Computed values

Compound & Case & Theory & Remark & Result \\
\hline
isolated slab with 8 metal-atom layers built from bulk P21/c Hf$_{0.5}$Zr$_{0.5}$O$_2$ in the ($\bar{1}$01) orientation & alternating Hf and Zr planes, 2 H$_2$O adsorbed per 35 Å² cell on each surface & r²SCAN+rVV10 & not checked against measurements & ⟨d$_{bond}$⟩ in cation layer 1 from the surface (both faces averaged) 2.119 angstrom; ⟨d$_{bond}$⟩ in cation layer 2 from the surface (both faces averaged) 2.135 angstrom; ⟨d$_{bond}$⟩ in cation layer 3 from the surface (both faces averaged) 2.134 angstrom; ⟨d$_{bond}$⟩ in cation layer 4 from the surface (both faces averaged) 2.134 angstrom \\
B3-type AlN with cation-site occupancies of 4.17% Ca and 4.17% Hf & zero pressure, one Al$_{44}$Ca$_2$Hf$_2$N$_{48}$ SQS & r²SCAN+rVV10 & not checked against measurements & energy difference from the wurtzite phase, E − E$_{wurtzite}$ 72.6 meV per formula unit \\